Compound, Space group, Case, Theory, Total magnetic moment per atom [μB/atom]
Fe8NbHf3, #156, spins ferromagnetic, r2SCAN, 1.27